First-principles data

BEEF-vdW on rev-vdW-DF2 geometries predicts that an ordered monolayer of the carboxylic acid C12H24O3 (R-COOH → RCOO* + ½ H2, R = 11-hydroxyundecyl) on bare (110)-oriented tungsten surface (4.04 molecules/nm², 2 per cell) (remark: not checked against measurements; a carboxylate has bent over, and binds through its carbon too) has a grafting energy per molecule from the vapour onto the ungrafted surface (favourable when negative) of -2.47 eV.
r2SCAN+rVV10 predicts that initially bare bixbyite Y2O3(111) after replacing 0.5 O per nm² with S (periodic surface cell, 1.94 nm² in area) has a number of severed backbonds in the slab cell of 0.
HSE06 gives W on Ga's site with added H near the interface of amorphous Al2O3 on β-Ga2O3(-201) (0.3 Å deep, β-Ga2O3 side of interface 1) (remark: one site in one model; its depth differs with its charge) a net spin moment, q = -3 of 1 Bohr magnetons and a highest Hirshfeld atomic spin density, on W, q = -3 of 0.84 Bohr magnetons.
LAK on r2SCAN geometries predicts that a Ga atom (bonded to 5 O; 3.95 Å from the defect) at an O vacancy holding one H (charge +1; as H on metal; the missing O was bonded to 1 Ga and 3 Zn; nearest metals Zn at 1.9 Å, Zn at 1.9 Å, Ga at 2.0 Å, Zn at 2.4 Å and Zn at 3.7 Å) in amorphous oxide of Ga and Zn in the atomic ratio 1:1 (remark: such values missed their lab check; a learned potential made the glass) has a ⁷¹Ga quadrupole coupling constant (C_Q) of 20.8 MHz.
r2SCAN+rVV10 predicts that Pca2₁ Hf0.5Zr0.5O2 with Ga on 3.12% and P on 3.12% of the cation sites (relaxed lattice parameters and positions (zero stress), one Hf15Zr15GaPO64 SQS, no configurational averaging) has an effective coordination of P atoms of 4.0, a mean bond length at P sites of 1.567 angstrom, an effective coordination of O atoms of 3.1 and a mean bond length at O sites of 2.087 angstrom.
r2SCAN+rVV10 gives Mg_3 on bare Si(100)-p(2×2) with tilted (buckled) dimers (most stable configuration found, no reaction with the surface) (remark: this method missed its lab check) a formation energy per atom with respect to bulk metal of -0.24 eV and an average binding energy per atom of the supported cluster, free-atom reference (positive = bound) of 2.06 eV.
rev-vdW-DF2 gives solid In(C13H25N2)(Me)2 (C13H25N2 has SMILES CC(=CC(C)=NC(C)(C)C)[N-]C(C)(C)C) (molecular crystal, space group Fdd2, 2 formula units per primitive cell, hypothetical packing copied from the Al analogue) (remark: the real compound may be bridged, and far less volatile) a mean In-N bond length of 2.222 angstrom, a mean In-C bond length of 2.190 angstrom, an intermolecular d_min(C···H) of 2.70 angstrom, a shortest intermolecular H···H distance of 2.28 angstrom and a shortest intermolecular C···C distance of 3.54 angstrom.
r2SCAN+rVV10 on r2SCAN geometries gives an additional iridium atom in the amorphous GeS2 matrix (charge state +3, EF at midgap, averaged over the lowest-energy site of each cell) (remark: not checked against measurements; a learned potential made the glass; charge or spin leaves the guest in some cells; the guest binds to a flaw of the glass in some cells) a solution energy referenced to bulk Ir of 3.24 eV and a formation energy with μ_Ir set to the energy of an isolated Ir atom of -4.33 eV.
r2SCAN with semicore states gives an O atom (bonded to 1 In and 2 Ga at 1.84 to 2.23 Å) in amorphous In-Ga-Zn-O (In:Ga:Zn = 2:3:1) (defect-free, melt-quenched sample 5) (remark: such values missed their lab check; a learned potential made the glass) a nuclear quadrupole coupling constant C_Q of ¹⁷O of 5.95 MHz.
rev-vdW-DF2//r2SCAN+rVV10 gives the reaction In-O-H* + ZnEt2 → In-O-ZnEt* + C2H6 (next cycle's ligand exchange; following O-H* + InMe3 → O-InMe2* + CH4 and then O-InMe2* + H2O → O-InMe(OH)* + CH4 and then O-InMe(OH)* + H2O → O-In(OH)2* + CH4; the grafted In is bonded to one O and one OH of the surface) on α-cristobalite SiO2(101) with 4.9 single silanols per nm² (1.63 nm² cell) (remark: not checked against measurements; other bonds change too; the starting surface has a lower form) a reaction energy with reactants and products at infinite separation of -1.28 eV, a reaction energy ΔEr before product desorption, referenced to the separated reactants of -1.46 eV and a gaseous product desorption energy of 0.18 eV.
RPBE//rev-vdW-DF2 gives Al(C2H5)3(ads) on Al3Ta(110) (Al-term., 8.6 CH3O/nm² preadsorbed) (slab area 1.4 × 10⁻¹⁴ cm² per cell) (remark: the same calculation in rev-vdW-DF2 missed its lab check on clean surfaces; the layer has a lower arrangement that the search missed) an adsorbate binding energy (negative = attractive) of 0.37 eV.
r2SCAN+rVV10 gives the reaction O-H* + ZrCp(NMe2)3 → O-Zr(C5H5)(NMe2)2* + HNMe2 (first ligand exchange) on a-InGaZnO4 at a surface coverage of 6.9 OH/nm² (simulation box cross-sectional area: 1.16 nm2) (remark: this method missed its lab check on barriers; a barrierless path may exist; a higher saddle may lie on the way; one patch of a glass that a learned potential made) a transition-state energy above the adsorbed reactants of 1.21 eV, a ΔE‡ relative to separated reactants of -1.43 eV, a ΔE‡_rev (adsorbed products → TS) of 0.73 eV and an effective activation barrier E_eff (maximum height of any state above any preceding state, desorption included) of 1.21 eV.